P substituting for Mo at the coincidence interface of tetragonal MoSi2(110) with β-Si3N4(0001), one solute atom per 0.53 nm², matched at 3:1 surface cells, rotated by 29.9°, Si3N4 strained by 3.1% and 2.8%
functional: r2SCAN
remark: not checked against measurements; an idealized interface, with no sites tried inside the Si3N4; the fracture surfaces are metastable; holds only for this coverage, as the guest rebuilds the face; includes a transfer of charge that parted faces wouldn't have
solute energy on the Si$_{3}$N$_{4}$ fracture surface minus that on a substitutional site in bulk MoSi$_{2}$: -4.51 eV

substitutional Al on Mo sites at the MoSi$_{2}$(110)/TaN(0001) interface (tetragonal MoSi$_{2}$, N-terminated WC-type TaN), area per solute 0.71 nm², supercell with 4:9 surface cells, rotation angle 0.1°, in-plane strains in TaN of 2.8% and 2.5%
functional: r2SCAN
remark: not checked against measurements; an idealized interface, with no sites tried inside the TaN; a lower, rearranged form isn't counted; may not be fully relaxed; the host has moments that may be an artifact; the fracture surfaces are metastable
bulk-to-free-surface segregation energy of a substitutional solute, bulk MoSi$_{2}$ to MoSi$_{2}$ fracture surface (negative ⇒ segregation favoured): -4.34 eV